Simulation summary

[ωB97X-D3(BJ)] gaseous BOF⁺, doublet, cation of: fluorooxoboron: mode 1 harmonic frequency (4 modes sorted low to high) = 398 1/cm, mode 2 harmonic frequency (4 modes sorted low to high) = 450 1/cm, mode 3 harmonic frequency (4 modes sorted low to high) = 986 1/cm, mode 4 harmonic frequency (4 modes sorted low to high) = 1960 1/cm
[DFT-r2SCAN] CoSi2 (cobalt disilicide) (#225), C1 (fluorite) structure, fully relaxed tensile deformation in the [110] direction (remark: past the first instability in r2SCAN): dilatation at 15% applied strain in tension = 8.9 %, dilatation at 16.2% applied strain in tension = 9.7 %, dilatation at 16.9% applied strain in tension = 10.1 %, dilatation at 17.2% applied strain in tension = 10.2 %, dilatation at 17.5% applied strain in tension = 8.1 %
[binary-encounter-Bethe (BEB) theory on Hartree-Fock orbitals with an ωB97M-V threshold] gaseous IrCp(py), name: (cyclopentadienyl)(pyridine)iridium (remark: not checked against measurements; Hartree-Fock's electronic state may differ from DFT's): total ionisation cross section σ_ion for 8 eV electrons = 0.125 Å², total ionisation cross section σ_ion for 10 eV electrons = 0.739 Å², total ionisation cross section σ_ion for 12 eV electrons = 2.26 Å², total ionisation cross section σ_ion for 15 eV electrons = 5.20 Å², total ionisation cross section σ_ion for 20 eV electrons = 10.9 Å², total ionisation cross section σ_ion for 30 eV electrons = 19.5 Å²
[PBE0-D3(BJ) on r2SCAN+rVV10 geometries] vitreous CaMgSi2O6, reaction Si-O + H2O → Si-OH + H-O of one molecule with one Si-O bond, one site chosen for a low-lying TS, bond length 1.61 Å, attacked Si neighbors: 4 O, leaving O neighbors: 1 Si + 3 Ca, angles to the bond: 94°, 105°, 136° (remark: a learned potential made the glass; the attacked bond doesn't fully break): theoretical Eg (supercell, Γ, product state) = 6.67 eV
[optB88-vdW//r2SCAN+rVV10] non-crystalline Al2O3 with 7.2 surface OH groups per square nanometer, full inhibitor layer of (dimethylamino)trimethylsilane (bound by SiMe3(NMe2) + H* → SiC3H9* + C2H7N), A = 1.11 nm², θ = 2.7 molecules nm⁻² (remark: r2SCAN+rVV10 missed its lab check on layers' densities and losses; one patch of a glass that a learned potential made; the slab has a lower form): average reaction energy per molecule = -1.12 eV, reaction energy for refilling the vacancy left by the most weakly bound molecule = -1.18 eV
[r2SCAN+rVV10] wz-AlN:Ca,Si with 8.33% Ca and 8.33% Si as percentages of all cation sites, (0001) film, -2% biaxial strain, one Al40Ca4Si4N48 SQS (remark: this method missed its lab check): thickness-extensional coupling factor squared, k_t² = 3.8 %
[ωB97M-V//ωB97X-D3(BJ)] gaseous WOCl4(PMe3), name: tetrachlorooxo(trimethylphosphine)tungsten: contribution of tungsten 5d atomic orbitals to the molecular orbital holding the excess electron in the relaxed anion = 68 %, contribution of chlorine 3p atomic orbitals to the molecular orbital holding the excess electron in the relaxed anion = 28 %, r_rms (added-electron orbital, anion at its optimized geometry) = 1.8 Å
[ωB97M-V//PBE0-D3(BJ)] gas-phase reaction MoHCl4 → MoCl3 + HCl (remark: not checked against measurements): ΔH(298 K) of reaction = 16.1 kJ/mol, Gibbs free energy of reaction at 298 K and 1 bar = -26 kJ/mol, Gibbs free energy of reaction at 500 K and 1 bar = -56 kJ/mol, Gibbs free energy of reaction at 700 K and 1 bar = -85 kJ/mol
[DFT-r2SCAN] polar orthorhombic (Pca21) ZrO2 with Sc on 6.25% of the cation sites, compensating vacancies on 1.56% of the O sites and uncompensated vacancies on 1.56% of the O sites, stress-free, one quasi-random Zr30Sc2O62 cell, uniform polarization reversal with oxygen crossing the cation planes, through Pbcm (remark: the same calculation in r2SCAN+rVV10 missed its lab check; real films switch at far lower fields): theoretical intrinsic coercivity from the steepest slope of the polarization-reversal path, forward = 14.9 MV/cm, backward intrinsic coercive field (maximum-slope estimate from the switching path) = 14.5 MV/cm
[HSE06 on r2SCAN geometries] a-InGaZnO4 obtained at a quenching rate of 3 K ps⁻¹, O atom (bonded to 2 In and 1 Ga at 1.81 to 2.20 Å), non-defective cell, melt-quench realization 4 (remark: such values missed their lab check; a learned potential made the glass): ¹⁷O quadrupolar coupling constant C_Q = 3.69 MHz
[r2SCAN+rVV10] a free-standing (101) film of 4 cation layers cut from anatase (I41/amd) TiO2, 2×1 cell, with 4 H2O taken up on each face per 39 Å² cell (remark: not checked against measurements): effective coordination number in cation layer 1 from the surface, averaged over both faces = 5.7, effective coordination number in cation layer 2 from the surface, averaged over both faces = 6.0
[r2SCAN with HSE06 band edges] cubic yttria (#206), Ru interstitial (remark: a lower state may be missing; less sure for a partly filled d or f shell; an unsure finite-size correction; the carriers may be the host's own; a charge may not be stable; the host's gap may be too narrow): (+4/+3) thermodynamic transition level above the valence band edge = 0.62 eV, (+4/+3) thermodynamic transition level below the conduction band edge = 5.04 eV